Simulation summary

EAM (force field) run on TaMoFe4 (P-3m1, no. 164), -1.2% (0001) biaxial strain finished: strain energy Es = 4.473 meV/atom, mean in-plane normal stress in the tension-positive convention = -4.611 GPa
DFT (PBEsol) run on Pd4Ag5 (Immm, no. 71), +3% (100) biaxial strain (remark: doubtful) finished: strain energy Es = 20.59 meV/atom
r2SCAN+D3(BJ) run on C4H4GaI3N2 (P-1), +0.8% biaxial strain in the (001) plane finished: strain energy Es = 0.135 meV/atom, mean in-plane normal stress in the tension-positive convention = 0.135 GPa
PET-OMat-S (machine-learned potential) run on Y3PdZn2 (P4/mmm, no. 123), uniaxial [001] strain of +2.4% finished: strain energy Es = 2.795 meV/atom, uniaxial stress σ (positive in tension) = 1.604 GPa
PET-OMat-S (machine-learned potential) run on Ag6SeO6 (R-3), +1% biaxial strain in the (11-20) plane finished: strain energy Es = 0.511 meV/atom, mean in-plane normal stress in the tension-positive convention = 0.595 GPa
MACE-MPA-0 (machine-learned potential) run on Fe2Pd3Pt2Ni (Amm2, no. 38), uniaxial [010] strain of -3% finished: strain energy Es = 10.34 meV/atom, uniaxial stress σ (positive in tension) = -8.243 GPa
PET-OMat-S (machine-learned potential) run on LuNi5 (P6/mmm), +3% uniaxial strain along [0001], other dimensions held finished: strain energy Es = 10.42 meV/atom, uniaxial stress σ (positive in tension) = 8.167 GPa
rev-vdW-DF2 run on SiSb4Te7 (P-3m1, no. 164), +1.2% (0001) biaxial strain finished: strain energy Es = 1.949 meV/atom, mean in-plane normal stress in the tension-positive convention = 0.834 GPa